Calculated properties

- (21-32)-oriented BaPt3Cu2 surface in P6/mmm: r²SCAN γ_surf 1.47 J/m2